Computed values

We ran DFT-HSE06 on an Al atom (bonded to 3 O at 1.86 to 1.90 Å and 1 Zr at 3.03 Å; 1.7 Å from the defect's centre; 1.7 Å into the amorphous Al2O3 from the interface) at an O vacancy (charge -1; spin moment 1 μB; 0.1 Å into the amorphous Al2O3 from the interface) in a stack of amorphous ZrO2 on amorphous Al2O3 (remark: one small model of the interface) and found that its intrinsic-atomic-orbital (IAO) charge of Al (ground state) is 0.67 e.

We ran DFT-HSE06 on an Al atom (bonded to 4 O at 1.75 to 1.84 Å; 2.2 Å from the defect's centre; 4.1 Å into the amorphous Al2O3 from the interface at the Ga face (0001) of Al0.25Ga0.75N) at an O vacancy (charge +2; 3.6 Å into the amorphous Al2O3 from the interface at the Ga face (0001) of Al0.25Ga0.75N) in a stack of Al2O3 on (0001) Al0.25Ga0.75N (remark: one small model of the interface; the glass has partly ordered; includes a wider rearrangement of the stack) and found that its intrinsic-atomic-orbital (IAO) charge of Al (ground state) is 1.38 e.

When an Al atom (bonded to 3 N at 1.85 to 1.86 Å; 2.0 Å from the defect's centre; 3.5 Å into the Al0.25Ga0.75N from the interface at the N face (000-1) of GaN) at an N vacancy (charge +1; 4.1 Å into the Al0.25Ga0.75N from the interface at the N face (000-1) of GaN) in a stack of pseudomorphic Al0.25Ga0.75N/GaN(0001) is calculated with DFT-HSE06 (remark: one small model of the interface; the alloy is an ordered stand-in), the intrinsic-atomic-orbital (IAO) charge of Al (ground state) is 0.99 e.

When an Al atom (bonded to 4 N at 1.85 to 1.95 Å; 4.3 Å from the defect's centre; 1.3 Å into the Al0.25Ga0.75N from the interface at the N face (000-1) of Al0.25Ga0.75N) at interstitial H (charge +1; 5.1 Å into the Al0.25Ga0.75N from the interface at the N face (000-1) of Al0.25Ga0.75N) in a stack of Si3N4/Al0.25Ga0.75N structure with polar interfaces is calculated with DFT-HSE06 (remark: one small model of the interface), the intrinsic-atomic-orbital (IAO) charge of Al (ground state) is 1.12 e.